Simulation summary

r²SCAN run on Ti3Se in Cmcm finished: lattice constant a = 3.410 Å, b = 9.532 Å, lattice parameter c = 8.016 Å, ρ = 5.674 g/cm³, avg. NN distance rNN = 2.589 Å, min. internuclear distance = 2.566 Å
r²SCAN run on HfZrTa2Se8 in Cm, Nb substituting for Ta (site 2 of 2), 1 in 4 finished: average DOS within approximately ±0.4 eV of the Fermi level = 0.400 states/eV per atom
GGA-PBEsol run on Mn₃AlB₄ in Pmmm finished: average DOS within approximately ±0.4 eV of the Fermi level = 0.515 states/eV per atom, spin polarisation near the Fermi level = 13.15 %, largest local spin magnetic moment μ_spin = 1.578 Bohr magnetons
r²SCAN+D3(BJ) run on HfTa₂Te₆ in C2/m finished: avg. interlayer spacing = 6.815 Å